aluminium (001) surface, d_slab = 6.0 Å | DFT (LDA) | E_surf: 1.13 J/m^2 [expt.: Al (Fm-3m): mean surface energy 0.98 J/m² (solid-vapor surface)]
elemental iron (111) surface (Fm-3m), d_slab = 7.9 Å | DFT-PBE (remark: doubtful: it includes the strain energy of another functional's geometry) | E_surf: 2.82 J/m^2 [expt.: Fe (bcc, Im-3m): mean surface energy 2.1 J/m²]
B20 NiSi (P213), (001) surface, 8.9 Å film | SevenNet-0 (machine-learned potential) | E_surf: 0.65 J/m^2
Co2NiSi6 (11-20) surface (P-3m1), d_slab = 5.6 Å | DFT (r2SCAN) | E_surf: 1.86 J/m^2
ramsdellite MnO2 (Pnma), (001) surface, 4.6 Å film | PW91 (remark: not the ground state; doubtful: it includes the strain energy of another functional's geometry) | E_surf: 0.73 J/m^2
BiIn2Ag3O6 (010) surface (C2/m), d_slab = 10.2 Å | vdW-DF-cx (remark: doubtful: it includes the strain energy of another functional's geometry) | E_surf: 1.05 J/m^2
lithium iron arsenide (100) surface (P4/nmm), d_slab = 7.6 Å | DFT-PBEsol (remark: doubtful: it includes the strain energy of another functional's geometry) | E_surf: 1.37 J/m^2
CeAg2As2 (11-20) surface (P-3m1), d_slab = 8.7 Å | DFT-PBE | E_surf: 0.79 J/m^2